Within r²SCAN, hexagonal NaPO3NH3 (P63) is found to have an EFG tensor eigenvalue V_zz for Na of 0.024 ×10²¹ V/m², an asymmetry parameter of the electric field gradient at Na of 0.00, a magnitude of the Na quadrupole coupling constant of 0.060 MHz, a highest pure quadrupole resonance frequency of sodium of 0.030 MHz, an EFG tensor eigenvalue V_zz for P of 6.87 ×10²¹ V/m² and an asymmetry parameter of the electric field gradient at P of 0.00. Na3Ca2ZrO6 (C2/m) was studied in r²SCAN, where its EFG tensor eigenvalue V_zz for Ca equals 3.05 ×10²¹ V/m², its asymmetry parameter of the electric field gradient at Ca equals 0.10, its magnitude of the Ca quadrupole coupling constant equals 3.01 MHz, its highest pure quadrupole resonance frequency of calcium equals 0.643 MHz, its EFG tensor eigenvalue V_zz for Zr equals 3.55 ×10²¹ V/m² and its asymmetry parameter of the electric field gradient at Zr equals 0.25. monoclinic Sc3PdGa3 (C2/m) was studied in r²SCAN, where its EFG tensor eigenvalue V_zz for Pd equals 6.64 ×10²¹ V/m², its asymmetry parameter of the electric field gradient at Pd equals 0.46, its magnitude of the Pd quadrupole coupling constant equals 106 MHz and its highest pure quadrupole resonance frequency of palladium equals 30.6 MHz. tetragonal Cu2AgAu2 (P4/mbm) was studied in r²SCAN, where its EFG tensor eigenvalue V_zz for Cu equals -1.89 ×10²¹ V/m², its asymmetry parameter of the electric field gradient at Cu equals 0.61, its magnitude of the Cu quadrupole coupling constant equals 10.1 MHz, its highest pure quadrupole resonance frequency of copper equals 5.34 MHz, its EFG tensor eigenvalue V_zz for Ag equals 3.35 ×10²¹ V/m² and its asymmetry parameter of the electric field gradient at Ag equals 0.00. Within r²SCAN, cubic Cs2LiCr(CN)6 (Fm-3m) is found to have an EFG tensor eigenvalue V_zz for C of -6.15 ×10²¹ V/m², an asymmetry parameter of the electric field gradient at C of 0.00, an EFG tensor eigenvalue V_zz for N of -9.10 ×10²¹ V/m², an asymmetry parameter of the electric field gradient at N of 0.00, a magnitude of the N quadrupole coupling constant of 4.50 MHz and a highest pure quadrupole resonance frequency of nitrogen of 3.37 MHz. Within r²SCAN, cubic URh3B (Pm-3m) is found to have an EFG tensor eigenvalue V_zz for U of 0.00 ×10²¹ V/m², an EFG tensor eigenvalue V_zz for Rh of -6.70 ×10²¹ V/m², an asymmetry parameter of the electric field gradient at Rh of 0.00 and an EFG tensor eigenvalue V_zz for B of 0.00 ×10²¹ V/m². tetragonal Ca3MgIn2 (P4/mmm) was studied in r²SCAN, where its EFG tensor eigenvalue V_zz for Mg equals 0.37 ×10²¹ V/m², its asymmetry parameter of the electric field gradient at Mg equals 0.00, its magnitude of the Mg quadrupole coupling constant equals 1.80 MHz, its highest pure quadrupole resonance frequency of magnesium equals 0.541 MHz, its EFG tensor eigenvalue V_zz for In equals -1.91 ×10²¹ V/m² and its asymmetry parameter of the electric field gradient at In equals 0.00. Within r²SCAN+rVV10, orthorhombic K2SnBr4 (P21212) is found to have an EFG tensor eigenvalue V_zz for K of 1.02 ×10²¹ V/m², an asymmetry parameter of the electric field gradient at K of 0.75, a magnitude of the K quadrupole coupling constant of 1.48 MHz, a highest pure quadrupole resonance frequency of potassium of 0.808 MHz, an EFG tensor eigenvalue V_zz for Sn of -5.39 ×10²¹ V/m² and an asymmetry parameter of the electric field gradient at Sn of 0.61.